Computed values

| Crystal | Space group | System | Method | Remark | Adsorption energy of C less that of O by RPBE [eV] |
|---|---|---|---|---|---|
| Ni8Al2P | I4/mmm | slab: large | RPBE | +2.07 eV on another face | 0.75 |